{"compound": "MoPt5Cu4", "space_group": "P4/mmm, tetragonal", "method": "PET-OMat-S (machine-learned potential)", "VRH shear modulus G [GPa]": 71.01, "modulus of elasticity (Hill average) [GPa]": 190.0, "C11 [GPa]": 321.2, "C12 [GPa]": 122.2, "C13 [GPa]": 166.0, "C33 [GPa]": 219.5}
{"compound": "In2SSe2", "space_group": "Cc, monoclinic", "method": "HSE06", "me* [mₑ]": 0.17}
{"compound": "Hf6GeAs2", "space_group": "P3, trigonal", "method": "PET-MAD-S 1.6 (machine-learned potential)", "E_form [eV atom⁻¹]": -0.78}
{"compound": "RbVBr6", "space_group": "F-43m, cubic", "system": "under uniaxial strain of +3% in the [001] direction", "method": "GLLB-SC", "computed Eg^dir [eV]": 0.944}
{"compound": "FeZn13", "space_group": "C2/m, monoclinic", "system": "biaxially strained by -1.2% in the (001) plane", "method": "r2SCAN", "density of electronic states g(E) within roughly 0.4 eV on either side of the Fermi level [states/eV per atom]": 0.272, "average in-plane stress (tensile positive) [GPa]": -2.383}
{"compound": "MgZn5Te6", "space_group": "P3m1, trigonal", "method": "HSE06", "computed energy band gap [eV]": 2.25}
{"compound": "Na2SrBe2F8", "space_group": "R-3m, rhombohedral", "system": "strained +3.6% in shear between [11-20] and [1-100]", "method": "r2SCAN", "me* [mₑ]": 0.57}
{"compound": "Lu5BiTe4", "space_group": "Immm, orthorhombic", "method": "PBEsol", "E_form [eV atom⁻¹]": -1.05}
{"compound": "VFe2Al", "space_group": "Fm-3m, cubic", "system": "biaxially strained by +0.5% in the (001) plane", "method": "PET-OMat-S (machine-learned potential)", "strain-induced change in total energy [meV/atom]": 0.770, "average in-plane stress (tensile positive) [GPa]": 2.149}
{"compound": "Rh3Ni3Cu", "space_group": "Cm, monoclinic", "method": "r2SCAN", "E_form [eV atom⁻¹]": 0.04}
{"compound": "ordered In0.5Ga0.5S0.25Se0.75", "space_group": "Pm, monoclinic", "system": "biaxially strained by -2.4% in the (001) plane", "method": "PET-OMAD-S+D3(BJ) (machine-learned potential)", "strain-induced change in total energy [meV/atom]": 9.188, "average in-plane stress (tensile positive) [GPa]": -2.635}
{"compound": "double perovskite Sr2AlNbO6", "system": "biaxially strained by -1.5% in the (001) plane", "method": "PET-OMat-S (machine-learned potential)", "atomic volume [Å3/atom]": 12.0}
{"compound": "La2WO6", "space_group": "Pmn2_1, orthorhombic", "system": "biaxially strained by -2.25% in the (001) plane", "method": "r2SCAN+rVV10", "computed energy band gap [eV]": 3.21}
{"compound": "Xe", "space_group": "Im-3m, cubic", "system": "4 GPa", "method": "optB88-vdW", "computed energy band gap [eV]": 6.31, "expt.": "Xe (fcc, Fm-3m) at ambient pressure: band gap = 9.3 eV"}
{"compound": "Mn3GeTe4", "space_group": "I-42m, tetragonal", "method": "r2SCAN", "remark": "not the ground state", "maximum spin magnetic moment on a single atom [Bohr magnetons]": 4.585}
{"compound": "Ir2Ga5", "space_group": "C2/c, monoclinic", "system": "under uniaxial strain of -2% in the [010] direction", "method": "HSE06", "computed energy band gap [eV]": 0.00}
{"compound": "BaPtCdGa2", "space_group": "I-4m2, tetragonal", "system": "-2.25% strain along [110], no Poisson relaxation", "method": "r2SCAN-L", "density of electronic states g(E) within roughly 0.2 eV on either side of the Fermi level [states/eV per atom]": 0.647}
{"compound": "LuFe2CoC", "space_group": "P4/mmm, tetragonal", "method": "r2SCAN", "spin polarization around the Fermi energy [%]": -53.96, "maximum spin magnetic moment on a single atom [Bohr magnetons]": 2.506}
{"compound": "TlCuSe", "space_group": "P6_3/mmc, hexagonal", "method": "PBEsol", "lattice parameter along the a axis [angstrom]": 4.105, "c-axis length [angstrom]": 9.348, "volumetric mass density [g/cm^3]": 8.445, "average nearest-neighbor distance [angstrom]": 2.689}
{"compound": "In2Cu2Hf2Se5S", "space_group": "Pm", "system": "-3% uniaxial strain along [100]", "method": "HSE06", "remark": "doubtful: the step to a band edge, which was taken from another method's bands, may not hold here", "computed energy band gap [eV]": 0.92}
{"compound": "NiAlF6", "space_group": "R-3, rhombohedral", "method": "r2SCAN", "maximum spin magnetic moment on a single atom [Bohr magnetons]": 2.213}
{"compound": "Pd3In2Sn3", "space_group": "R-3m, rhombohedral", "method": "PET-OMAD-S (machine-learned potential)", "atomic volume [Å3/atom]": 20.0}
{"compound": "Sr3PbH2", "space_group": "Cmcm, orthorhombic", "system": "same cell size and shape as Ca3PbH2", "method": "r2SCAN", "bulk modulus K [GPa]": 60}
{"compound": "TlSnSbBr6", "space_group": "P312, trigonal", "method": "PBEsol", "remark": "doubtful", "me* [mₑ]": 0.50}